Compound & Symmetry & Case & Functional & Result \\
\hline
Sr2TaNO3 & Immm & at 2 GPa & HSE & longest distance from Sr to its first shell of neighbours 2.843 Å; change in volume -1.301 % \\
SrHgGeSe4 & Ama2 & under 3 GPa pressure & r²SCAN & longest distance from Sr to its first shell of neighbours 3.241 Å; change in volume -7.412 % \\
SrPd5Ga2 & Immm & -2.4% (100) biaxial strain & r²SCAN & longest distance from Sr to its first shell of neighbours 4.098 Å; strain normal to the (100) plane 2.797 % \\
SrCo2O3 & Cmmm & - & r²SCAN & longest distance from Sr to its first shell of neighbours 2.662 Å \\
SrAg2SnS4 & I222 & -0.8% uniaxial strain parallel to [010] & HSE & longest distance from Sr to its first shell of neighbours 3.329 Å \\
Sr4CuAg3Zn2 & Cm & +1% (001) biaxial strain & r²SCAN & longest distance from Sr to its first shell of neighbours 4.032 Å; strain normal to the (001) plane -0.519 % \\
BaSr3Cd4Bi4S2 & Amm2 & at 1.5 GPa & r²SCAN & longest distance from Sr to its first shell of neighbours 2.872 Å; change in volume -3.456 % \\
SrCaIrAuIn4 & P1 & - & r²SCAN & longest distance from Sr to its first shell of neighbours 3.640 Å \\
Sr3Zn4Si2 & C2/m & +1.5% (001) biaxial strain & r²SCAN & longest distance from Sr to its first shell of neighbours 3.465 Å; strain normal to the (001) plane -0.780 % \\
SrCaPb & Pnma & - & r²SCAN & longest distance from Sr to its first shell of neighbours 4.006 Å \\
Sr2CuO3 & Immm & +1.5% biaxial strain in the (100) plane & r²SCAN & longest distance from Sr to its first shell of neighbours 2.651 Å; strain normal to the (100) plane -0.890 % \\
Lu2Cu2SrPbS6 & Amm2 & - & HSE & longest distance from Sr to its first shell of neighbours 3.085 Å \\
SrCaIrPtSn4 & Amm2 & +1% (001) biaxial strain & r²SCAN & longest distance from Sr to its first shell of neighbours 3.625 Å; strain normal to the (001) plane -0.907 % \\
SrPdFeAs2 & F222 & +2.4% uniaxial strain parallel to [001] & GGA-PBEsol & longest distance from Sr to its first shell of neighbours 3.526 Å; mean transverse strain -0.731 % \\
SrMg4O5 & C2/m & +4.5% (001) biaxial strain & r²SCAN & longest distance from Sr to its first shell of neighbours 2.455 Å; strain normal to the (001) plane -6.415 % \\
Sr3Mg2P4 & C2/m & -1% (100) biaxial strain & r²SCAN & longest distance from Sr to its first shell of neighbours 3.634 Å; strain normal to the (100) plane 0.453 % \\
BaSrRu2O6 & Imm2 & +0.75% uniaxial strain parallel to [001] & r²SCAN & longest distance from Sr to its first shell of neighbours 3.132 Å; mean transverse strain -0.228 % \\
Sr3RuO6 & C2/m & -1.5% uniaxial strain along [100] & r²SCAN & longest distance from Sr to its first shell of neighbours 2.569 Å; mean transverse strain 0.419 % \\
SrO2 & Pnma & +1% (010) biaxial strain & GGA-PBEsol & longest distance from Sr to its first shell of neighbours 2.541 Å; strain normal to the (010) plane -0.386 % \\
SrTaNO2 & Ima2 & -4.5% (001) biaxial strain & HSE & longest distance from Sr to its first shell of neighbours 3.308 Å; strain normal to the (001) plane 6.564 % \\
Sr2Cu3O5 & Cmmm & +2% (010) biaxial strain & r²SCAN & longest distance from Sr to its first shell of neighbours 2.669 Å; strain normal to the (010) plane -1.341 % \\
BaSr3O3 & Imm2 & - & HSE & longest distance from Sr to its first shell of neighbours 2.469 Å \\
Sr2Au3Ag4 & Fmmm & +0.75% uniaxial strain along [001] & r²SCAN & longest distance from Sr to its first shell of neighbours 3.823 Å; mean transverse strain -0.220 % \\